Computed values

According to mBJ, CdCuMg4O6 (P2/m, no. 10) has a net spin moment of 0.08 μB/atom.

According to r2SCAN, CeGe2SbTi2 (P4mm, no. 99) has a net spin moment of 0.47 μB/atom.

At the WC level, FePtPdNi (Pmmm) (-3.6% biaxial strain in the (010) plane) shows a net spin moment of 1.15 μB/atom.

At the r2SCAN level, Ba3MgMnO6 (R-3c, no. 167) shows a net spin moment of 0.00 μB/atom.